Calculated properties

Crystal  Symmetry  Case  Method  K0 [GPa]
trigonal HgAs2O6  P-31m  -  r²SCAN+rVV10  153
HfMoGe  Pnma  no spin  r2SCAN meta-GGA  188